Computed values

The (10-11) surface plane of Ba1 Mg2 O8 P2 (P-3) (4.0 Å film) was studied in DFT-PBEsol, where its ionization potential equals 6.43 eV. The (010) surface plane of high-temperature La2WO6 (8.8 Å film) was studied in TASK, where its ionization potential equals 6.48 eV. An ultrathin sheet of Bi1 Cu1 Se1 Te1 (R-3m) (2 layers) was studied in r²SCAN+D3(BJ), where its ionization potential equals 5.13 eV. The (110) surface plane of Ga1 I5 Rb4 (I4) (15.9 Å film) was studied in DFT (LDA), where its ionization potential equals 4.56 eV.